Simulation summary

We ran RPBE on ordered Mg0.5Zn0.5Te in P-4m2, tetragonal and found that its atomic volume is 33 Å³ per atom.
We ran SevenNet-0 (machine-learned potential) on a neutral missing tin atom (site 1 of 3) in ordered Sn0.75Ge0.25O2 in Pmmm, orthorhombic (24-atom supercell, referenced to the pure elements) and found that its E_form is 11.2 eV.
We ran DFT (PBEsol) on indium replacing cadmium (site 2 of 3) in Mg3Cd3SeTe5 in P3m1, trigonal (11.1% In substitution) (remark: doubtful) and found that its net spin magnetisation per cell is 0.331 Bohr magnetons and its largest on-site spin moment is 0.051 Bohr magnetons.
We ran DFT (LDA) on SnSi3 in I-42d (remark: doubtful: the cell and its end members may not have kept one structure) and found that its mixing energy relative to Sn and Si in the I41/amd structure is 117.9 meV per atom.
We ran DFT (PBEsol) on ZrTiRe4 in P63mc and found that its density of states within about 0.4 eV of the Fermi energy is 1.030 states/eV per atom, its isotropic shear modulus μ (Hill approximation) is 71.71 GPa, its Hill-averaged Young's modulus is 197.8 GPa, its largest normal-mode wavenumber at the simulation cell's Brillouin-zone center is 263.4 cm-1, its ΔE_mix vs. P63/mmc ZrRe2 and P63/mmc TiRe2 is 3.837 meV per atom and its Poisson's ratio (Voigt–Reuss–Hill average) is 0.379.
When TaW2Si6(001) surface in Fmmm, orthorhombic (13.8 Å slab) is calculated with DFT (PBE), the vacuum work function is 4.4 eV.
We ran HSE06@PBE on monoclinic InGaO3(100) surface in C2/m, monoclinic (12.7 Å slab) and found that its calculated energy gap is 3.4 eV. In the lab, bulk InGaO3 (β-Ga2O3 type, C2/m) shows a band gap of 3.3 eV (approximate).
We ran hybrid DFT (HSE06) on ordered AlP0.75As0.25 in R3m, rhombohedral and found that its calculated energy gap is 2.0 eV.
When CaMgC4 in Cm, monoclinic is calculated with DFT (PBE), the unit cell dimension a is 6.978 Å, the b is 3.676 Å, the unit cell dimension c is 6.961 Å, the volumetric mass density is 2.173 g cm⁻³, the average nearest-neighbor distance is 1.631 Å and the conventional unit cell angle β is 105.8 degrees.
When a neutral missing antimony atom (next to 1 Al and 3 In) in ordered In0.5Al0.5Sb in P3m1, trigonal (36-atom supercell, referenced to the pure elements) is calculated with DFT (PBEsol) (remark: doubtful), the E_form is 1.8 eV.
When a neutral missing yttrium atom in YCoGa5 in P4/mmm, tetragonal (28-atom supercell, referenced to the pure elements) is calculated with DFT (PBE), the E_form is 2.8 eV.
When a neutral missing germanium atom in GeSi2N4 in Cc, monoclinic (28 atoms/cell) is calculated with TPSS, the net spin magnetisation per cell is 4 Bohr magnetons and the largest on-site spin moment is 0.508 Bohr magnetons.
We ran PET-OMat-S (machine-learned potential) on a neutral S vacancy in ZrSSe in P3m1 (27-atom cell, from the pure elements) (remark: doubtful: it includes the strain energy of another functional's geometry) and found that its E_form is 2.9 eV.
We ran revPBE+D3(BJ) on a neutral C interstitial in BiTe in P-3m1 (36-atom cell) (remark: doubtful: the moment doesn't fit the electron count, so bands are partly filled on this k-mesh) and found that its net spin magnetisation per cell is 1.152 Bohr magnetons and its largest on-site spin moment is 0.316 Bohr magnetons.
When VTa2NbC4 in Pmm2, orthorhombic is calculated with DFT (r2SCAN), the density of states within about 0.4 eV of the Fermi energy is 0.411 states/eV per atom.
When hexagonal close-packed ruthenium(10-10) surface (14.0 Å slab) is calculated with DFT (PBEsol), the average nearest-neighbor distance is 2.611 Å, the vertical distance between the film's topmost and bottommost nuclei is 12.21 Å and the shortest interatomic contact is 2.587 Å.
When a sheet of In8Se5S3 in Cm (1 layer) is calculated with PBE+D3(BJ), the cleaving energy is 0.3 J/m^2.
When Na3HF2(001) surface in C2/m, monoclinic (19.0 Å slab) is calculated with PET-MAD-S 1.6 (machine-learned potential), the specific surface energy is 0.5 J/m^2.
When La5Sn3I in P6_3/mcm, hexagonal is calculated with r2SCAN+rVV10 (remark: doubtful: it includes the strain energy of another functional's geometry), the ΔEf is -1.1 eV atom⁻¹.
We ran DFT (PBE) on ordered Sr0.5Ca0.5H2(100) surface in Pmn2_1, orthorhombic (5.6 Å slab) and found that its vertical distance between the film's topmost and bottommost nuclei is 4.898 Å and its shortest interatomic contact is 2.123 Å.
When a neutral missing gallium atom (4-fold site) in Ga4C in R-3m, rhombohedral (30 atoms/cell) is calculated with DFT (r2SCAN), the density of states within about 0.4 eV of the Fermi energy is 0.259 states/eV per atom.
When Na3CoF6 in Fm-3m is calculated with DFT (PBEsol), the net magnetic moment μ is 0.4 μB per atom.
When the (11-20) surface of potassium hexafluorobromate (KBrF6) in R-3, rhombohedral (3.8 Å slab) is calculated with DFT (PBEsol), the specific surface energy is 0.1 J/m^2.
When the (100) surface of Si3C in Pmn21 (10.0 Å film) is calculated with MEAM (force field), the specific surface energy is 2.2 J/m^2.
When a neutral missing silicon atom in zirconium silicon sulfide (ZrSiS) in P4/nmm, tetragonal (24-atom supercell at -2.4% equibiaxial strain parallel to (001), pure elements as reservoirs) is calculated with DFT (PBE) (remark: doubtful: it includes the strain energy of another functional's geometry), the E_form is 1.8 eV.
When the (010) surface of TiMo in Cmmm (11.7 Å film) is calculated with PBE+D2, the vacuum work function is 4.6 eV.
When InAlAsN in P3m1 is calculated with DFT (PBE) (remark: doubtful: it includes the strain energy of another functional's geometry), the ΔEf is -0.1 eV atom⁻¹.
When In2Al3As2P3 in Cm, monoclinic is calculated with PBE+D3, the me* is 0.34 m0.
We ran HSE06+D3(BJ) on a neutral missing scandium atom in scandium aluminate (ScAlO3) in R3c, rhombohedral (40 atoms/cell) and found that its calculated widest DOS gap near the Fermi level EF is 4.908 eV, its calculated energy separation between the highest filled and lowest empty states is 0.534 eV, its net spin magnetisation per cell is 3 Bohr magnetons and its largest on-site spin moment is 0.611 Bohr magnetons.
When tin replacing titanium in titanium nitride (TiN) in I4/mmm, tetragonal ((001)-oriented, in-plane biaxial strain of +2.25%, 1 of 16 sites doped) is calculated with optB88-vdW (remark: doubtful: it includes the strain energy of another functional's geometry), the substitution energy is 7.0 eV.
We ran PBE+U on a neutral missing oxygen atom (site 3 of 3) in TiSi2O6 in C2, monoclinic (36 atoms/cell) and found that its calculated widest DOS gap near the Fermi level EF is 2.961 eV and its calculated energy separation between the highest filled and lowest empty states is 2.961 eV.
We ran PBE+D3(BJ) on HfZr2TaS8 in P3m1, trigonal and found that its atomic volume is 21 Å³ per atom.